formula; symmetry; case; functional; remark; isotropic ⁹¹Zr hyperfine coupling a [MHz]
monoclinic zirconia; No. 14; Ge_Zr–Si_Zr center, charge +1, spin 1/2, about C1 symmetry, nucleus: Zr with 7 O at 2.00 to 2.44 Å, 2.12 Å from the atom with the most spin; HSE06; "the isotropic part is numerically unsure by about 3 MHz; the isotropic part lacks core polarization"; 12.7
HfZrO4; Pc; W on Hf's site, polar orthorhombic phase, Hf and Zr in alternate (001) planes, charge -1, spin 3/2, about C1 symmetry, nucleus: Zr with 7 O at 2.05 to 2.24 Å, 3.41 Å from the atom with the most spin; PBEsol on HSE06 geometries; "hardly checked against measurements for such a metal; the isotropic part is numerically unsure by about 3 MHz; the isotropic part lacks core polarization"; -6.20
monoclinic hafnium oxide; -; S_O–Zr_Hf center, charge -1, spin 1/2, on the O site with 3 Hf at a mean 2.08 Å, about C1 symmetry, nucleus: Zr with 6 O at 2.18 to 2.28 Å and 1 S at 2.40 Å, part of the defect and with the most spin; PBEsol on HSE06 geometries; "hardly checked against measurements for such a metal; much of the isotropic part may be the PAW potential's error; the isotropic part is numerically unsure by about 3 MHz; the orbital term is left out, and may be large; the isotropic part lacks core polarization"; 46.3